interstitial H near the interface of nitrided SiO2 on 4H-SiC(11-20), site in a-SiO2 at 5.5 Å from interface no. 1, bound to 1 O in the +1 state and to 1 Si in the -1 state by DFT-r2SCAN (remark: one site in one model; a metastable level in HSE06; its depth differs with its charge; the same calculation in HSE06 missed its lab check) → (+1/0) charge transition level above the VBM of 4H-SiC 2.07 eV, (0/-1) charge transition level above the VBM of 4H-SiC 0.81 eV